Simulation summary

Formula; Space group; Case; Method; Result; experiment
BaPSe₃ (010) surface; P2₁/c, #14; film thickness 8.1 Å; PW91; ionization energy 4.47 eV; -
NaSrIn₃P₄; P4̄3m, #215; Pt replacing Na (Pt_{Na}), sublattice concentration 1/4; GGA-PBE; "length of lattice vector a 6.344 Å; average distance from the impurity site to the 4 nearest atoms 2.408 Å; relative change in volume per atom -0.034 %"; -
PtSe₂; -; neutral Se-site vacancy (V_{Se}) in a sheet, Se-rich limit, 36-atom supercell; PET-MAD-S 1.6 (machine-learned potential); E_f 2.46 eV; -
Cd₂Mg₃ZnO₆; P1, #1; -; MACE-MPA-0 (machine-learned potential); formation enthalpy -2.00 eV per atom; -
LaY₅Nb₂O₁₄; C2/m, #12; -; r²SCAN; volume per atom 13.3 Å³/atom; -
wurtzite ZnO; P6₃mc, #186; -; r²SCAN; "length of lattice vector a 3.239 Å; unit-cell edge length c 5.231 Å; calculated density 5.688 g cm⁻³; mean nearest-neighbor separation 1.975 Å; shortest nearest-neighbor distance 1.975 Å"; a = 3.25, c = 5.206 Å, density 5.675 g/cm³ (wurtzite, 298 K, X-ray)
HfTaAlC; P3̄m1, #164; -; GGA-PBE; "length of lattice vector a 3.186 Å; unit-cell edge length c 14.15 Å"; -
HfTi₃S₂O₆; C2/m, #12; -; GGA-PBE; "calculated density 5.118 g cm⁻³; mean nearest-neighbor separation 2.042 Å; length of lattice vector a 7.710 Å; cell length b 6.564 Å; unit-cell edge length c 6.183 Å; ∠(a, c) of the conventional cell 90.22 °"; -